DFT results

| Compound | Case | Functional | Remark | Result |
|---|---|---|---|---|
| TiN(111), with a full layer of O in the places of the next N, after adsorbing 19.4 F per nm² | 0.93 nm² cell | r²SCAN+rVV10 | a rebuilt layer, which a real surface needn't reach; from a provisional projection | arithmetic mean of the F-Ti ICOHP over added F atoms bonded to 2 Ti -3.25 eV; ⟨ICOBI⟩(F–Ti), added F, CN_Ti = 2 0.41 |
| hydroxyl-terminated anatase-phase TiO2(001) carrying 4.7 singly coordinated OH groups per nm², after 0.8 OH groups per nm² were each replaced by one F | in-plane supercell area: 1.28 nm2 | r²SCAN+rVV10 | from a provisional projection | arithmetic mean of the F-Ti ICOHP over added F atoms bonded to 1 Ti -5.42 eV; ⟨ICOBI⟩(F–Ti), added F, CN_Ti = 1 0.75 |